DFT results

## Rb3Bi2PuTe6 (C2/m)
r2SCAN+rVV10 results
magnetization M: 0.0 μ_B/atom

## GaGdF6 (R-3)
DFT (r2SCAN) results
magnetization M: 0.9 μ_B/atom

## Cr3HfGe2 (P6_3/mmc)
DFT (r2SCAN) results
magnetization M: 0.3 μ_B/atom

## In4La3Li2 (C2/m)
DFT (r2SCAN) results
magnetization M: 0.0 μ_B/atom

## Sn2Co3 (Pnma)
DFT (r2SCAN) results
magnetization M: 0.8 μ_B/atom

## HgCuCs2Cl6 (I4/mmm)
r2SCAN+U+rVV10 results
magnetization M: 0.0 μ_B/atom

## Sc5ZrIn6 (Immm)
DFT (r2SCAN) results
magnetization M: 0.0 μ_B/atom

## NbNpRbO6 (Imma)
r2SCAN+U results
magnetization M: 0.0 μ_B/atom

## CdCeNaCl6 (P-31c)
r2SCAN+U results
magnetization M: 0.1 μ_B/atom

## WHfMn2O8 (Cmmm)
r2SCAN+U results
magnetization M: 0.0 μ_B/atom

## MnFe3P4O16 (Pc)
r2SCAN+U results
magnetization M: 0.0 μ_B/atom

## Nb5RhTe12 (C2/m)
r2SCAN+rVV10 results
magnetization M: 0.1 μ_B/atom

## Ga2Fe2LaC (P4/mmm)
DFT (r2SCAN) results
magnetization M: 0.0 μ_B/atom

## PbFe3P4O14 (P2_1/c)
r2SCAN+U results
magnetization M: 0.0 μ_B/atom

## Ga2V2Nb (P4/mbm)
DFT (r2SCAN) results
magnetization M: 0.0 μ_B/atom

## VNb3S8 (R-3m)
r2SCAN+rVV10 results
magnetization M: 0.0 μ_B/atom

## Y5Co2Ag (I4/mcm)
DFT (r2SCAN) results
magnetization M: 0.0 μ_B/atom

## Zn4NbSc (F-43m)
DFT (r2SCAN) results
magnetization M: 0.5 μ_B/atom

## Ga2Cr5Ti (P-4m2)
DFT (r2SCAN) results
magnetization M: 0.1 μ_B/atom

## RuNi2Ca4C5 (C2/m)
DFT (r2SCAN) results
magnetization M: 0.0 μ_B/atom

## NiCoFeTa (Pmmm)
DFT (r2SCAN) results
magnetization M: 0.5 μ_B/atom

## RuY6Cl10 (P-1)
r2SCAN+rVV10 results
magnetization M: 0.0 μ_B/atom

## CsKRuO4 (P21/m)
DFT (r2SCAN) results
magnetization M: 0.0 μ_B/atom

## Sc4C2S (Cmcm)
DFT (r2SCAN) results
magnetization M: 0.0 μ_B/atom

## NiV6Ge (Pm-3)
DFT (r2SCAN) results
magnetization M: 0.4 μ_B/atom

## RuCd2Ag3O6 (C2/m)
DFT (r2SCAN) results
magnetization M: 0.0 μ_B/atom

## Ba3Sr4Ag2 (C2/m)
DFT (r2SCAN) results
magnetization M: 0.0 μ_B/atom

## Co4MgSc5 (P4/mmm)
DFT (r2SCAN) results
magnetization M: 0.1 μ_B/atom

## Mo3Cr3Ga2 (Pmm2)
DFT (r2SCAN) results
magnetization M: 0.1 μ_B/atom

## CuNiMn2N (P4/mmm)
DFT (r2SCAN) results
magnetization M: 0.0 μ_B/atom

## Ir4RuFe (Cmc2_1)
DFT (r2SCAN) results
magnetization M: 0.0 μ_B/atom

## VCs2IBr5 (I4mm)
r2SCAN+U+rVV10 results
magnetization M: 0.1 μ_B/atom